Simulation summary

Ti4Al in Imma / DFT-PBEsol / volume per atom 16.1 Å3/atom
YGeSi in Cmcm, orthorhombic, (151) surface / DFT-r2SCAN / E_surf 0.90 J/m2
Ag2HgGeTe2S2 in C2, monoclinic, (110) surface / DFT-r2SCAN / E_surf 0.17 J/m2
CdRe2O8 (cadmium perrhenate) in P-3m1, trigonal / rev-vdW-DF2 / density ρ 5.28 g cm⁻³ / E_hull (compound itself excluded from the hull) -113 meV per atom [expt.: CdRe2O8 (phase not stated): density = 5.99 g/cm³]